Computed values

LAK ΔSCF on r²SCAN geometries gives the O atom (of those within 4 Å) whose 1s level changes most at an O vacancy holding one H (charge +1) in a-InGaZnO4 (low density, 4.75 g/cc) (remark: not checked against measurements; a learned potential made the glass; without the cell's charged background, about 0.2 eV higher per unit of positive charge; some sites include a lasting rearrangement of the glass) a core-level O 1s binding-energy shift (relative to its element's mean in the defect-free film, mean over 23 sites) of 0.29 eV, a core-level O 1s binding-energy shift (relative to its element's mean in the defect-free film, lowest of 23 sites) of -0.32 eV, a core-level O 1s binding-energy shift (relative to its element's mean in the defect-free film, highest of 23 sites) of 0.83 eV, a core-level O 1s binding-energy shift (relative to its element's mean in the defect-free film, mean over the 3 sites where it's bonded to 2 In and 1 Ga) of 0.34 eV, a core-level O 1s binding-energy shift (relative to its element's mean in the defect-free film, mean over the 3 sites where it's bonded to 2 In, 1 Ga and 1 Zn) of 0.66 eV and a core-level O 1s binding-energy shift (relative to its element's mean in the defect-free film, mean over the 3 sites where it's bonded to 2 In and 1 Zn) of 0.14 eV.